Simulation summary

gaseous SeH(vinyl) (name: hydrido(vinyl)selenium) was studied in ωB97M-V//ωB97X-D3(BJ) (remark: the ion is at best metastable), where its Se 4p AO contribution to the excess-electron MO (optimized anion) equals 44 %, its C 2p AO contribution to the excess-electron MO (optimized anion) equals 34 %, its C 2s AO contribution to the excess-electron MO (optimized anion) equals 11 %, its H 1s AO contribution to the excess-electron MO (optimized anion) equals 6 % and its rms radius of the added electron's orbital at the anion equilibrium geometry equals 2.1 Å.